First-principles data

r2SCAN gives Hf4Mn2In5 (Pbam, orthorhombic) a crystallographic density Dx of 10.34 g/cm³, a signed distance to the hull of all other phases (positive above) of 88 meV per atom, a cohesive energy Ec of 4.14 eV per atom and an electronic DOS g(EF) of 0.51 per eV per atom.

HSE06 predicts that Rb3NaNb4(PO4)8 (P1, triclinic) has a crystallographic density Dx of 2.97 g/cm³ and a signed distance to the hull of all other phases (positive above) of 9 meV per atom.

r²SCAN+rVV10 gives Ag8Hg4Ge3NbTe8S8 (C2) a crystallographic density Dx of 6.31 g/cm³, a signed distance to the hull of all other phases (positive above) of 109 meV per atom and a cohesive energy Ec of 3.07 eV per atom.

r2SCAN gives HfTi3N4 (Pm-3m, cubic) a crystallographic density Dx of 7.76 g/cm³, a cohesive energy Ec of 6.85 eV per atom and an electronic DOS g(EF) of 0.408 per eV per atom.

r2SCAN gives PbGaO(BO3) (Pnma, orthorhombic) a crystallographic density Dx of 6.79 g/cm³, a signed distance to the hull of all other phases (positive above) of -26 meV per atom and a cohesive energy Ec of 5.41 eV per atom.

r2SCAN gives Sc6FeTe2 (P-62m, hexagonal) a crystallographic density Dx of 4.86 g/cm³, a signed distance to the hull of all other phases (positive above) of -5 meV per atom, a cohesive energy Ec of 4.36 eV per atom and an electronic DOS g(EF) of 0.85 per eV per atom.

r²SCAN+rVV10 predicts that SrTeS3 (Pna2_1, orthorhombic) has a crystallographic density Dx of 3.88 g/cm³, a signed distance to the hull of all other phases (positive above) of 25 meV per atom and a cohesive energy Ec of 3.75 eV per atom.

r2SCAN gives CsCl-type ScAg a crystallographic density Dx of 6.37 g/cm³, a signed distance to the hull of all other phases (positive above) of -22 meV per atom, a cohesive energy Ec of 3.71 eV per atom and an electronic DOS g(EF) of 0.68 per eV per atom.